ZrGe3S2Se6 (Pm); r²SCAN+D3(BJ); avg. NN distance at the Zr site (6 neighbors): 2.654 Å
ZrNbVN3 (Cm); r2SCAN; avg. NN distance at the Zr site (6 neighbors): 2.246 Å
Zr3Se4TeS (Cm); r²SCAN+rVV10; avg. NN distance at the Zr site (6 neighbors): 2.707 Å
Na2Li2ZrO4 (C2/m); r2SCAN; avg. NN distance at the Zr site (6 neighbors): 2.125 Å
ZrVS4 (P2/m); rVV10; avg. NN distance at the Zr site (6 neighbors): 2.559 Å
Zr3S4Se2 (C2/m); r²SCAN+D3(BJ); avg. NN distance at the Zr site (6 neighbors): 2.605 Å
Zr2VCN2 (Cm); PBEsol; avg. NN distance at the Zr site (6 neighbors): 2.287 Å
Zn2ZrO4 (C2/m); r2SCAN; avg. NN distance at the Zr site (6 neighbors): 2.113 Å